Computed values

LiMoOsAl (space group F-43m, no. 216), +1.2% biaxial strain parallel to (001) by PBEsol → density of states N(E) averaged over approximately E_F ± 0.2 eV 0.131 states/eV per atom, strain-induced change in total energy 3.241 meV atom⁻¹, mean in-plane normal stress in the tension-positive convention 3.172 GPa
NbVW2 (space group Fm-3m, no. 225) by PBEsol → density of states N(E) averaged over approximately E_F ± 0.2 eV 0.726 states/eV per atom, average Fermi velocity 6.317 10⁵ m/s, arithmetic mean of the Voigt and Reuss shear moduli 77.49 GPa, VRH-averaged elastic modulus E 211.1 GPa, elastic modulus C11 399.2 GPa, elastic modulus C12 183.1 GPa
TaRh3 (space group P63/mmc) by M11-L → density of states N(E) averaged over approximately E_F ± 0.2 eV 0.649 states/eV per atom
Nb2Pd (space group I4/mcm, no. 140), -1.6% biaxial strain parallel to (001) by PBEsol → density of states N(E) averaged over approximately E_F ± 0.2 eV 1.121 states/eV per atom, strain-induced change in total energy 10.26 meV atom⁻¹, mean in-plane normal stress in the tension-positive convention -6.271 GPa
Au3Pd2In (space group P-6m2, no. 187) by MS-PBEl → density of states N(E) averaged over approximately E_F ± 0.2 eV 0.411 states/eV per atom
rock-salt HfN (space group Fm-3m), +1.2% uniaxial strain along [111] by PBEsol → density of states N(E) averaged over approximately E_F ± 0.2 eV 0.297 states/eV per atom, average Fermi velocity 10.95 10⁵ m/s, strain-induced change in total energy 1.671 meV atom⁻¹, uniaxial stress (tension positive) 4.040 GPa
Zr2MoPt (space group Fm-3m) by r2SCAN → density of states N(E) averaged over approximately E_F ± 0.2 eV 0.380 states/eV per atom, average Fermi velocity 4.416 10⁵ m/s, ħω_p (directional average) 3.709 eV, directionally averaged resistivity–mean free path product 18.54 10⁻¹⁶ Ω m²
Sc2HfIr2 (space group P-3m1, no. 164), uniaxially strained by +1.5% along [11-20] by vdW-DF3-opt2 → density of states N(E) averaged over approximately E_F ± 0.2 eV 0.601 states/eV per atom, strain-induced change in total energy 1.803 meV atom⁻¹, uniaxial stress (tension positive) 2.074 GPa